Calculated properties

bare Ir(111), surface Ir atom (bonded to 9 Ir, and to Cl of the adsorbate; level with the adsorbate-free surface's top heavy atom; one of 4 alike) beside reacted InCl3 (split into Cl2In (on Ir) and Cl (on Ir)), coverage 0.98 per nm² by RPBE ΔSCF on r2SCAN+rVV10 geometries (remark: its lab check passed, but had no case like this; other products may be lower) -> BE(Ir 4f7/2) relative to the Fermi edge with single-line experimental calibration 60.48 eV, E_B(Ir 4f7/2) − E_B(substrate Ir 4f7/2) -0.33 eV